Simulation summary

compound; space group; case; method; calculated E_g [eV]
Sn3GeO8; P2/m; -; HSE06; 2.37
ordered GaSe0.625S0.375; Cm; ε_biax = -3.6% in the (100) plane, all other strains zero; r2SCAN+D3(BJ); 1.83